Calculated properties

HfZr₃CN₂ (C2)
functional: r²SCAN
electronic density of states near the Fermi level (within about 0.4 eV): 0.487 states/eV per atom

intermetallic Ni₃InSn₂ (P6/mmm), Pb-for-In substitution, 1-in-6 replacement
functional: BEEF-vdW
electronic density of states near the Fermi level (within about 0.4 eV): 0.495 states/eV per atom

Sb₆Se₄Te₅ (C2/m), two-dimensional crystal, 1-layer-thick film
functional: HSE06+D3(BJ)
calculated minimum direct band gap: 0.931 eV

ZrTi3Zn8 (P3m1), neutral Ti vacancy (next to 3 Ti, 12 Zn and 1 Zr), 36-atom cell
functional: r²SCAN
electronic density of states near the Fermi level (within about 0.4 eV): 0.478 states/eV per atom
DOS spin polarization near EF: -3.22 %
total spin magnetic moment of the cell: 13.9 μB
largest local magnetic moment (spin contribution): 1.371 μB

intermetallic MgCu₂Zn₄ (R3̄m), (0001) surface, 12.4 Å thick film
functional: HSE
remark: doubtful: it includes the strain energy of another functional's geometry
E_surf: 1.10 J/m^2

Cs2CdAsH (P21/m), (100) surface, 21.7 Å film
functional: HLE17
calculated VBM–CBM gap: 1.63 eV

manganese aluminum (Pm3̄m), In-for-Mn substitution, 1-in-16 replacement
functional: HSE
substitution energy E_sub: 1.68 eV

potassium palladium oxide (K₂PdO₂) (Cmc2₁), neutral Pd vacancy, 30 atoms per supercell, pure elements as reference
functional: MACE-MPA-0 (machine-learned potential)
ΔEf: 1.41 eV

CrIr2Rh (Ama2)
functional: MS-B86bl
remark: doubtful: it includes the strain energy of another functional's geometry
ΔEf: -0.18 eV/atom

Y2MnAsO8 (I-4m2), (100) surface, 10.6 Å film
functional: GGA-PBEsol
magnetic moment: 0.17 μB/atom

intermetallic SrHfPd₂ (P4/mmm), (110) surface, 7.2 Å thick film
functional: optB88-vdW
electronic density of states near the Fermi level (within about 0.2 eV): 0.563 states/eV per atom

InAl₄As₂Sb₃ (R3m)
functional: GGA-PBEsol
bulk modulus: 56 GPa